Calculated properties

PBEsol gives a neutral Be-on-Mo antisite in Be₁₂Mo (No. 139) (52-atom cell, Mo-rich) a formation energy of 2.92 eV.